We ran DD-PBE0 on HSE06 geometries on B$_{\mathrm{Si}}$–Fe$_{\mathrm{i}}$ in diamond cubic elemental silicon (Fd-3m) (charge 0, spin 3/2, about C3v symmetry, nucleus: Si with 4 Si at 2.36 to 2.47 Å and 1 Fe at 2.41 Å, 2.41 Å from the atom with the most spin, mean of 3 alike) (remark: the isotropic part lacks core polarization) and found that its isotropic ²⁹Si hyperfine parameter A$_{iso}$ is -2.29 MHz and its anisotropic part b of the silicon-29 hyperfine interaction (where A∥ = a + 2b) is -2.05 MHz.